Calculated properties

Mo Σ5(310) STGB with S_Mo at the loose site
functional: PET-MAD (a learned potential)
segregation energy normalised per defect: -2.17 eV
grain boundary energy (GBE): -0.569 J m-2
volume expansion per unit boundary area: 0.990 Å

Si hopping along O-Si⁴⁺-CH2(for O) at a Si(001)/SiO2 interface, model A (around 3: Si-O-Si 124° and 162°) at -5.0% strain
functional: PET-MAD (a learned potential)
formation energy E_f relative to the atom in bulk crystalline Si: 4.21 eV
E_final − E_initial for the jump: 0.0673 eV

molecule with the structural formula H2(H3SiO)Si-OH
functional: B3LYP-D4 (Psi4)
Si–O bond dissociation energy: 5.384 eV
reaction energy ΔE_r with CF•: -1.973 eV

oxygen on Nb(110)
functional: r²SCAN (VASP, free layers: 2, k points: 12, layers: 4)
O adsorption energy at 1/4 ML coverage: -4.99 eV
differential O adsorption energy from 1/4 to 1/2 ML: -4.79 eV
change in work function at a coverage of 1/4 monolayer: -0.17 eV
ν_⊥(O) at 1/4 ML: 477 cm^-1

insertion of SiCl2 into the H3Si–SnH3 bond
functional: OrbMol (a learned potential, on PBE0 structures)
insertion activation energy ΔE‡: 90.41 kJ/mol
energy of reaction: -129.47 kJ/mol
singlet–triplet splitting of the attacking species: 242.71 kJ/mol

B diffusion step in the +1 charge state at a thick rough interface between Si(001) and SiO2 (model C, -2.0% strain, O→Si⁴⁺→O pathway around site 25, Si-O-Si 136° and 142°)
functional: HSE06 (VASP, on relaxed structures)
E_final − E_initial for the jump: -0.545 eV
activation energy for migration: 2.86 eV

atomic oxygen on the Co monolayer supported on Ir(111) at a strain of -4.8%
functional: the mean of r²SCAN and BEEF-vdW
O adsorption energy at 1/4 ML coverage: -2.89 eV
differential O adsorption energy from 1/4 to 1/2 ML: -2.17 eV
O adsorption energy (θ = 1/2 → 1 ML): -1.76 eV
change in work function at a coverage of 1/4 monolayer: 0.56 eV
ΔE_swap of the top two layers with O adsorbed: 0.37 eV/atom

O on Al(111) under +4% strain
functional: r²SCAN (VASP)
O adsorption energy at 1/4 ML coverage: -4.49 eV
differential O adsorption energy from 1/4 to 1/2 ML: -5.07 eV
change in work function at a coverage of 1/4 monolayer: 0.12 eV
ν_⊥(O) at 1/4 ML: 394 cm^-1

a-Ti0.50Si0.50/Si interface model 14 with Se_Si in plane 3 (site 4, 4 Si in the first shell)
functional: a tunnelling model on HSE06 + spin-orbit coupling
log₁₀ of contact resistivity ρ_c in Ω-cm²: -9.38

In substituting for Si in atomic layer 3 of the interface between amorphous Ti0.50Si0.50 and Si (site 4, coordinated by 1 Ti and 4 Si, sample 5)
functional: PET-MAD (a learned potential, unrelaxed)
ΔE_seg (bulk reference): -0.749 eV

O-decorated (11-21) grain boundary of Ru (interstitial site no. 1)
functional: PET-MAD (a learned potential)
segregation energy normalised per defect: -0.647 eV
volume expansion per unit boundary area: 0.394 Å

B-doped a-Ti0.33(Si,Ge)0.67/Si0.5Ge0.5 contact sample 4 (dopant on Si site 1, plane 4, coordination: 1 Ge + 3 Si)
functional: r²SCAN (VASP, relaxed)
ΔE_seg (bulk reference): -0.304 eV
change in electron Schottky barrier height: 0.695 eV
volume change on adding the dopant: -10.6 Å^3

Cu Σ3(111) grain boundary with O substituted at the loose site and a vacancy at the tight site (6× supercell)
functional: PET-MAD (a learned potential)
segregation energy normalised per defect: -0.0344 eV
grain boundary energy (GBE): 0.57 J m-2
volume expansion per unit boundary area: 0.605 Å

Σ5(310) W GB co-doped with P (interstitial position 1) and Si (open substitutional position) in a cell 2 times the base size
functional: LDA (CP2K, on a learned potential's structure)
specific resistance AR: 1.515 fΩ m²

atomic oxygen on the Ti monolayer supported on Re(0001) at a strain of +2%
functional: HSE06 (VASP)
O adsorption energy at 1/4 ML coverage: -7.08 eV

atomic oxygen on the Y monolayer supported on Sc(0001) at a strain of +7%
functional: PET-MAD (a learned potential)
O adsorption energy at 1/4 ML coverage: -7.16 eV
differential O adsorption energy from 1/4 to 1/2 ML: -7.04 eV
O adsorption energy (θ = 1/2 → 1 ML): -7.24 eV
ν_⊥(O) at 1/4 ML: 377 cm^-1

(21-30) grain boundary of ruthenium
functional: r²SCAN (VASP, on a learned potential's structure, coarse mesh)
grain boundary energy (GBE): 1.88 J m-2

Si⁰–Si²⁺–O migration pathway for gallium at the interface of (001)-oriented silicon with SiO2 (model B, entry 27: Si–Si = 2.36 Å, Si–O–Si = 143°)
functional: HSE06 (VASP, on relaxed structures)
E_final − E_initial for the jump: -0.00130 eV
activation energy for migration: 0.0401 eV

(10-11) grain boundary in ruthenium where C occupies void 1 and S occupies void 2
functional: PET-MAD (a learned potential)
segregation energy normalised per defect: -0.353 eV
grain boundary energy (GBE): -0.46 J m-2
volume expansion per unit boundary area: 1.97 Å

O adlayer on a monolayer Fe film on the Cu(111) substrate
functional: PET-MAD (a learned potential)
O adsorption energy at 1/4 ML coverage: -5.22 eV
differential O adsorption energy from 1/4 to 1/2 ML: -4.56 eV
O adsorption energy (θ = 1/2 → 1 ML): -3.30 eV
ν_⊥(O) at 1/4 ML: 523 cm^-1

Ir Σ5(210) GB with P inserted into cavity 1
functional: r²SCAN (CP2K, on a learned potential's structure)
specific resistance AR: 0.6297 fΩ m²

insertion of SiH(OH) into the H3Si–SiH3 bond
functional: OrbMol (a learned potential, on PBE0 structures)
insertion activation energy ΔE‡: 32.24 kJ/mol
energy of reaction: -153.27 kJ/mol
singlet–triplet splitting of the attacking species: 178.46 kJ/mol

O-Si(IV)-O hopping route for germanium at the Si(110)/SiO2 boundary strained to -9.0% (structure A, around site #4, 128° and 177° Si-O-Si angles)
functional: PET-MAD (a learned potential)
formation energy E_f relative to the atom in bulk crystalline Si: 4.50 eV
E_final − E_initial for the jump: 0.097 eV

O hopping along Si²⁺-BH(for O)-Ge(for Si⁴⁺) at a Si(110)/SiO2 interface, model D (across 26: Si-O-Si 156°)
functional: PET-MAD (a learned potential)
formation energy E_f relative to the atom in bulk crystalline Si: -1.60 eV
E_final − E_initial for the jump: 1.06 eV